Computed values

Task: estimate the r2SCAN result for D022-TiGa3.
Answer: density 6.91 g/cm³, energy above competing phases -35 meV/atom, cohesive energy 3.70 eV/atom and states at Fermi level 0.33 per eV per atom

Task: estimate the PBE result for Ba2Be2O3Te (R32, rhombohedral).
Answer: density 4.51 g/cm³, energy above competing phases -14 meV/atom and cohesive energy 5.37 eV/atom

Task: estimate the r2SCAN result for KBa3Ag4O8 (I4/mmm, tetragonal).
Answer: density 6.35 g/cm³, energy above competing phases 34 meV/atom, cohesive energy 3.95 eV/atom and states at Fermi level 0.22 per eV per atom

Task: estimate the r2SCAN+D4 result for PBr2Cl (P212121).
Answer: density 3.01 g/cm³ and energy above competing phases 5 meV/atom

Q: What does r2SCAN+U give for Mn3VO6 (Ia-3, cubic)?
A: The density is 4.89 g/cm³ and the states at Fermi level is 0.047 per eV per atom.

Task: estimate the PBEsol result for CsTaS3 (P212121).
Answer: density 5.01 g/cm³

Q: What does r2SCAN give for K2Ca2CuO2(CO3)2 (Ccce)?
A: The density is 3.34 g/cm³, the energy above competing phases is 16 meV/atom and the cohesive energy is 5.30 eV/atom.

Q: What does r2SCAN give for CsNaS (P213, cubic)?
A: The density is 3.07 g/cm³, the energy above competing phases is 68 meV/atom and the cohesive energy is 2.80 eV/atom.

Q: What does r2SCAN give for Ba4ZnTiOs2O12 (P4/mmm, tetragonal)?
A: The density is 7.86 g/cm³, the cohesive energy is 5.68 eV/atom and the states at Fermi level is 0.081 per eV per atom.

Q: What does r2SCAN give for LuPtC2 (Amm2, orthorhombic)?
A: The density is 12.35 g/cm³, the energy above competing phases is 424 meV/atom, the cohesive energy is 6.58 eV/atom and the states at Fermi level is 0.19 per eV per atom.

Task: estimate the PBE result for Ag3SrNb3O10 (Fmm2, orthorhombic).
Answer: density 5.86 g/cm³, energy above competing phases 57 meV/atom and cohesive energy 5.65 eV/atom

Task: estimate the PBEsol result for Ba3MnSbF5 (P4/nmm).
Answer: density 5.47 g/cm³